Simulation summary

r²SCAN+rVV10 predicts that the reaction O-H* + LaCp3 → O-La(C5H5)2* + CpH (first ligand exchange) on low-cristobalite SiO2(101) carrying 4.9 single (Q³) SiOH groups per 100 Å² (calculated in a cell of 1.63 square nanometers) has a length of the newly formed La–O bond in the product of 2.18 Å.